Li<sub>6</sub>Ni<sub>5</sub>O<sub>5</sub>F<sub>6</sub> (I4/mmm) was studied in r2SCAN+U, where its density equals 4.58 g/cm³ and its energy above competing phases equals 23 meV/atom.
Within r2SCAN meta-GGA, La<sub>6</sub>Ir<sub>2</sub>Al (Immm) is found to have a volume of 30 Å³ per atom.